Computed values

Formula  Space group  Functional  Remark  Formation energy [eV/atom]
Sn7In2  P-31m  PET-MAD-S 1.6 (machine-learned potential)  -  0.2
Ir2Nb  I4_1/amd  LDA  doubtful: it includes the strain energy of another functional's geometry  -0.6
TiZrHfS3Se3  Cm  r²SCAN+D3(BJ)  -  -1.6
PdAg5  Cmmm  PET-OMat-S (machine-learned potential)  -  0.0
La7Ac  Fm-3m  r²SCAN  -  0.0
AuGa  P63/mmc  PET-MAD-S 1.6 (machine-learned potential)  -  -0.2
InPd2Ag4Sb  Immm  HSE  -  -0.2
Zn3PdY3Si2  P-62m  r²SCAN  -  -0.8